Calculated properties

Calculations on K3U4O12 [R-3m] with HSE06 yield a calculated smallest direct gap of 2.92 eV.